At the MACE-MPA-0 (machine-learned potential) level, Ga incorporated on the Si sublattice in ordered BeSi<sub>0.5</sub>Ge<sub>0.5</sub>As<sub>2</sub> (space group I-4, no. 82) (1 in every 5 substituted) shows a substitution energy of -0.05 eV. According to HSE03, Te incorporated on the Cl sublattice in a sheet of LuYCl<sub>6</sub> (1 in every 24 substituted) has a valence band maximum below the vacuum level of 7.07 eV.